| Crystal | Space group | System | Method | Remark | Result |
|---|---|---|---|---|---|
| C | Fd-3m | Al on C's site next to interstitial C, charge -2, Cs symmetry, local vibrational mode: the 3rd highest of 5 found about its light atoms, mostly of atoms other than the defect's C | r2SCAN | the defect has a further local mode, which wasn't calculated | wave number within the harmonic approximation 1500 cm^-1 |
| α-cristobalite SiO2(101) with 4.9 single silanols per nm² | - | band of the bend of OH bonded to Si (the higher in wavenumber of 2 such; one mode per cell) at the reacting site before the step O-Ru(EtCp)* + N2H4 → O-Ru(NHNH2)* + EtCpH (earlier: Ru(EtCp)(dmpd) binds at O-H and loses dmpd as Hdmpd; dmpd = 2,4-dimethylpentadienyl), 1.6 nm² cell | r2SCAN+rVV10 | such values missed their lab check in r2SCAN+rVV10 | wave number (harmonic) 1049 cm^-1 |
| bare Ir(111) surface | - | band of the skeletal bend at CH bonded to two C and Ir (mixed with the bend of IrH bonded to 9 Ir; the 3rd highest in wavenumber of 3 such; 2 modes per cell) at the reacting site before the step C5H5* + H* → CpH (earlier: CpH dissociates at a bond to H), in-plane cell area of 1.0 nm² | PBEsol | such values missed their lab check in r2SCAN+rVV10 | harmonic vibrational frequency (intensity-weighted average) 424 cm^-1 |
| monoclinic ZrO2 | P21/c | C on O's site next to Ga on Zr's site, charge +3, at a 3-fold site of O, C1 symmetry, local vibrational mode: the 3rd highest of 3, mainly a stretch of Ga-C | PBEsol at r2SCAN's lattice | its lab check passed, but had no case like this; may lie within the host's longitudinal optical band | wave number within the harmonic approximation 804 cm^-1 |
| rutile tin(IV) oxide | - | Al-N pair (Al_Sn–N_O), charge +4, C1 symmetry, local vibrational mode: the 6th highest of 6 found about its light atoms, in a phonon gap | r2SCAN | its lab check passed, but had no case like this; the defect has a further local mode, which wasn't calculated | wave number within the harmonic approximation 415 cm^-1; harmonic vibrational frequency with the defect's ¹⁴N replaced by ¹⁵N 413 cm^-1 |
| hydroxylated m-HfO₂(001) with 7.6 bridging OH/nm² | - | gain peak (mostly the O-H stretch of OH bonded to two Hf; the higher in wavenumber of 2 such) in the infrared difference spectrum (after less before, reacting groups only, field normal to the surface, 20 cm-1 line width) of the step O-H* + O-MoO2Cl* → (O)2MoO2* + HCl (earlier: MoO2Cl2 binds at O-H and loses Cl as HCl), in-plane cell area of 1.1 nm² | r2SCAN+rVV10 | such values missed their lab check in r2SCAN+rVV10; the product may have lower forms | wave number (harmonic) 3850 cm^-1 |
| β-Si3N4(0001) with 6.0 NH2 and 6.0 NH per nm² | - | band of the bend of NH bonded to two Si (mixed with the torsion of NH2 bonded to Si; the lower in wavenumber of 2 such; one mode per cell) at the reacting site before the step N-H* + N-HfCl3* → (N)2HfCl2* + HCl (earlier: HfCl4 binds at N-H and loses Cl as HCl), 1.5 nm² cell | r2SCAN+rVV10 | such values missed their lab check in r2SCAN+rVV10 | wave number (harmonic) 693 cm^-1; ν̃_harm with H replaced by ²H 493 cm^-1 |
| bare Rh(111) surface | - | band of the C-H stretch of CH2 bonded to C and two Rh (the lower in wavenumber of 2 such; one mode per cell) at the reacting site before the step Et* + H* → C2H6 (earlier: C2H6 dissociates at a bond to H), in-plane cell area of 1.0 nm² | rev-vdW-DF2 | such values missed their lab check in r2SCAN+rVV10 | wave number (harmonic) 2281 cm^-1 |